DFT results

compound, symmetry, case, method, remark, result, experiment
Si8C7Ge, P3m1, at 2 gigapascals, DFT-r2SCAN, -, calculated band-gap energy 0.00 eV, -
"iron(II,III) oxide (Fe3O4)", Fd-3m, -, AM05, not the ground state, net spin moment 0.86 Bohr magnetons per atom, saturation moment per atom 0.586 μB (approximate)
ScInAlN3, P3m1, (0001) in-plane biaxial strain of +0.5%, DFT-PBEsol, -, lattice constant a 3.138 angstrom; c-axis length 7.594 angstrom; density 5.868 g cm⁻³; ⟨dNN⟩ 2.177 angstrom; shortest center-to-vertex distance in the N coordination polyhedron 2.114 angstrom; longest N–X distance (X = first-shell neighbor) 2.314 angstrom, -
AuGaPAs, Pmm2, -, DFT-PBEsol, -, lowest zone-centre optic mode frequency (negative when imaginary) 60.99 cm⁻¹, -
EuZn2Ge2, P4/nmm, -, DFT-PBE, -, maximum site-projected spin moment 6.556 Bohr magnetons, -
TiSnPtSe6, Cm, -, r²SCAN+rVV10, doubtful: it includes the strain energy of another functional's geometry, formation energy -0.69 eV atom⁻¹, -
yttrium orthoaluminate (YAlO3), Imma, -, AM05, -, average electron effective mass 0.78 m0, -
Ge2Si3C5, P3m1, "+3% biaxial strain in (0001), no Poisson relaxation", HSE06@PBE, -, calculated minimum direct band gap 4.135 eV, -
GeTiO3, Pm-3m, -, DFT-PBEsol, -, formation energy -2.05 eV atom⁻¹, -
Zn3SSeTe, P3m1, (0001) in-plane biaxial strain of -0.75%, PET-OMat-S (machine-learned potential), -, V/N 24.1 A^3/atom, -
Ba4As3, I-43d, uniaxial strain ε = -3% along [001], DFT-PBEsol, -, density of states N(E) averaged over approximately EF ± 0.4 eV 0.647 states/eV per atom; strain energy 6.036 meV per atom; stress along the uniaxial loading direction (positive for tension) -1.839 GPa, -
Sn2ScTaO6, P4/mmm, at the lattice parameters of Sn2AlTaO6, DFT-PBEsol, -, calculated band-gap energy 1.16 eV, -